| Compound | Space group | System | Functional | Remark | Result |
|---|---|---|---|---|---|
| Zr2ZnC | Cmcm | (001) surface, 6.8 Å film | DFT (PBEsol) | - | surface energy 1.8 J/m2 |
| CaPd2In7 | I4/mmm | (100) surface, 4.6 Å film | HSE12 | - | density of states within about 0.2 eV of the Fermi level 0.535 states/eV per atom |
| La3Cu2Zn7(100) surface | C2/m | 4.4 Å thick layer | DFT (r2SCAN) | - | density of states within about 0.2 eV of the Fermi level 0.936 states/eV per atom |
| ordered W0.0625Mo0.9375 | Cmmm | neutral hydrogen in an interstitial position (H(i)), 32-atom supercell, W-rich conditions | PET-MAD-S 1.6 (machine-learned potential) | - | formation energy 0.5 eV |
| TiRhPdCu | Pmmm | Zr substituting for Ti, 1 in 8 | optPBE-vdW | - | density of states within about 0.4 eV of the Fermi level 0.428 states/eV per atom |
| Zr2PtGa2(100) surface | P4/mbm | 13.0 Å thick layer | hybrid DFT (HSE06) | - | density of states within about 0.2 eV of the Fermi level 0.423 states/eV per atom |
| CsZnInP2(010) surface | C2/m | 4.2 Å thick layer | DFT (LDA) | - | ionization potential 4.0 eV |
| MgRh2Zn2 | - | (100) slab, ≈14-Å-thick layer, indices in the ordered crystal's lattice basis | DFT (r2SCAN) | - | work function 4.3 eV |
| IrRh3(111) surface | Pm-3m | 10.9 Å thick layer | HSE12s | - | work function 5.0 eV |
| WMo2Ge6(010) surface | Immm | 16.4 Å thick layer | MS1 | doubtful: it includes the strain energy of another functional's geometry | surface energy 1.8 J/m2 |
| K2HZnSbS4 | P-1 | - | DFT (r2SCAN) | - | lattice constant a 7.100 Å; lattice constant b 7.383 Å; lattice constant c 8.703 Å |
| ordered Ba0.5Ca1.5AuO2Cl | Pm | - | hybrid DFT (HSE06) | - | bulk modulus 54 GPa |
| ZnAl4GeN6 | Cm | neutral antisite zinc on the aluminum sublattice (Zn(Al)) (site 2 of 2), 36-atom supercell | mBEEF | - | net spin moment of the cell 1 μB; largest spin moment on one atom 0.187 μB |
| MnMoP2(11-20) surface | P6_3/mmc | 4.8 Å thick layer | DFT (PBEsol) | - | density of states within about 0.2 eV of the Fermi level 0.644 states/eV per atom; spin polarisation near the Fermi level -19.13 %; largest spin moment on one atom 2.431 μB |
| rubidium calcium fluoride | P4/mbm | - | SCAN+rVV10 | doubtful | hole mass (harmonic mean over directions) 4.139 m_e |
| Al2GaB3N6(10-10) surface | P31m | 8.6 Å thick layer | HSE06@PBE | - | theoretical band gap 3.9 eV |